| compound | space group | case | method | remark | result | experiment |
|---|---|---|---|---|---|---|
| Mo13N24 | P-6m2 | - | r2SCAN meta-GGA | - | volume 10 Å³/atom | - |
| orthorhombic CuSc | Cmcm | - | r2SCAN meta-GGA | - | magnetic moment 0.0 μB/atom | - |
| hexagonal Pd6Ge2Bi | P-62c | - | r²SCAN+rVV10 | - | density 11.39 g/cm³; energy above competing phases 38 meV/atom; cohesive energy 4.56 eV/atom; states at Fermi level 0.17 per eV per atom | - |
| monoclinic As2S15 | C2/c | P atom occupying a S lattice site | the study of a defect (r²SCAN+rVV10, against HSE06's band edges) | - | defect's formation energy in mid-gap, under the growth that favours it 1.65 eV | - |
| Sr2InN | Cmcm | - | r2SCAN meta-GGA | - | magnetic moment 0.0 μB/atom | - |
| hexagonal PaSc2CsS4(0001) surface | P-6m2 | - | r2SCAN meta-GGA | - | surface energy 0.4 J/m2 | - |
| hexagonal V3Ba5O13 | P6_3/m | - | r²SCAN+U | - | bulk modulus 64 GPa | - |
| Ni2PtP | Cmcm | - | DFT-LDA | - | magnetic moment 0.0 μB/atom | - |
| monoclinic In2Tl2PtPd3CaBa(1 0 0) surface | Pm | - | DFT (PBEsol) | - | surface energy 0.7 J/m2 | - |
| orthorhombic Pt2Mo | Immm | - | r2SCAN meta-GGA | - | bulk modulus 296 GPa | - |
| monoclinic AlCaLiN2(2 0 1) surface | P2/m | - | r2SCAN meta-GGA | - | surface energy 0.9 J/m2 | - |
| CsZrTe2 | R-3m | (10-11) surface | r²SCAN+rVV10 | - | surface energy 0.4 J/m2 | - |
| Lu2CrO6 | P21/m | - | r²SCAN+U | - | magnetic moment 0.0 μB/atom | - |
| Zr4C3Bi | P63/mmc | - | r2SCAN meta-GGA | - | bulk modulus 163 GPa | - |
| YBiO4 | P4/nbm | - | HSE06 hybrid DFT | - | calculated least direct gap 2.57 eV; calculated band gap with spin-orbit coupling 2.58 eV; density 7.71 g/cm³; energy above competing phases 24 meV/atom | - |
| GaAlSb2 | I-42d | - | an optimally tuned hybrid (PBE-based, with a spin-orbit correction) | - | calculated excess of the least direct gap over the band gap, by the optimally tuned hybrid 0.11 eV | - |
| monoclinic SiO2 (silica) | P2/m | - | r²SCAN+rVV10 | - | density 2.26 g/cm³; energy above competing phases 38 meV/atom; cohesive energy 6.52 eV/atom | SiO2 (hexagonal): density = 2650 kg/m³, or 2.65 g/cm³ (298 K); SiO2 (α-tridymite): cohesive energy = 6.3675 eV per atom (0 K) |
| Ni3Ga2Ge | P-6m2 | (0001) surface, no spin | r2SCAN meta-GGA | - | surface energy 1.5 J/m2 | - |
| trigonal Sc2CoAsI2(01-13) surface | P3m1 | spin-restricted | r²SCAN+rVV10 | may be polar | surface energy 0.7 J/m2 | - |
| hexagonal AlRe2Ti2C3 | P6_3/mmc | - | r2SCAN meta-GGA | - | volume 11 Å³/atom | - |
| alpha-lead(II) oxide | P4/nmm | - | r²SCAN+rVV10 | - | density 9.34 g/cm³; energy above competing phases -197 meV/atom; cohesive energy 4.25 eV/atom | density = 9.3 g/cm³ (litharge (tetragonal)), cohesive energy = 3.4214 eV per atom (red, 0 K) |
| rhombohedral LaLuB2O6(01-12) surface | R-3 | - | r2SCAN meta-GGA | - | surface energy 0.9 J/m2 | - |
| Ca5V3O13 | P1 | - | r²SCAN+rVV10 | - | magnetic moment 0.0 μB/atom | - |
| triclinic Tl2Ba5Mn5S12O48 | P1 | - | r²SCAN+U | - | volume 14 Å³/atom | - |
| orthorhombic Hf4Y4N9(0 1 0) surface | Immm | - | r2SCAN meta-GGA | - | work function 2.2 eV | - |
| tetragonal Cd6Cs2S7(1 0 0) surface | P-42_1m | - | r²SCAN+rVV10 | - | surface energy 0.4 J/m2 | - |
| CsZr12Ge12Sb8Te4 | I4/mmm | - | r²SCAN+rVV10 | - | volume 22 Å³/atom | - |
| monoclinic B2SO6(1 1 0) surface | C2/m | - | r²SCAN+rVV10 | - | surface energy 0.2 J/m2 | - |
| monoclinic AcSe2 | P2_1/c | - | r²SCAN+rVV10 | - | density 7.52 g/cm³; energy above competing phases -88 meV/atom; cohesive energy 5.16 eV/atom | - |
| tetragonal Ta2TiScC3N(0 0 1) surface | P4/nmm | slab: large | RPBE | - | adsorption energy of O by RPBE 1.31 eV | - |
| CuAs2O4 | P42/mbc | - | r²SCAN+U | - | calculated least direct gap 2.28 eV | - |
| NbMoAs2S4 | P-1 | - | r2SCAN meta-GGA | - | formation energy -0.8 eV/atom | - |